[r²SCAN+U+rVV10] Co2TiI7 [C2/m]: theoretical minimum direct band gap = 1.77 eV
[evGW0 from r²SCAN] Cs2NaVTe4 [C2]: minimum direct band gap (evGW0) = 2.21 eV
[DFT (r2SCAN)] ScIn9 [C2/m]: ΔEf = -0.14 eV atom⁻¹
[hybrid DFT (HSE06)] Cs2Cd3Te4 [P42/nnm]: theoretical minimum direct band gap = 2.06 eV; vs observed: Cs2Cd3Te4 (Ibam): band gap = 2.45 eV (single crystal, direct, undoped)
[DFT (r2SCAN)] NaHgF4 [I-4m2]: cell volume per atom = 15.3 Å3/atom
[r²SCAN+rVV10] actinium oxychloride [P4/nmm]: mass density = 7.26 g/cm3, ΔE vs. competing phases = -244 meV/atom, atomisation energy per atom = 6.26 eV atom⁻¹; vs observed: density = 7.23 g/cm³ (PbFCl type, X-ray density from lattice constants, X-ray diffraction)
[DFT (r2SCAN)] OsReO4 [P21212]: ΔEf = -1.35 eV atom⁻¹
[DFT (r2SCAN)] FePd6C [R-3]: mass density = 10.60 g/cm3, ΔE vs. competing phases = 144 meV/atom, atomisation energy per atom = 4.57 eV atom⁻¹, N(EF) = 0.38 per eV per atom